* CoIr in R$\bar{3}$m, no. 166, uniaxial strain ε = -1.2% along [0001]: MACE-MPA-0 (machine-learned potential) average volume per atom 12.9 Å³/atom
* Al$_{2}$NAs in Pmn2$_{1}$, no. 31: PBE (remark: without LO-TO splitting) highest-frequency Γ mode without LO–TO splitting 623 1/cm
* InScMn2O6 in P-3m1, -3.6% biaxial strain in the (0001) plane, other dimensions held: LDA net spin moment 0.72 Bohr magnetons per atom
* Ag4SbAs in P4mm, +1.5% uniaxial strain along [100]: r2SCAN density of states N(E) averaged over approximately E$_{F}$ ± 0.2 eV 0.410 states/eV per atom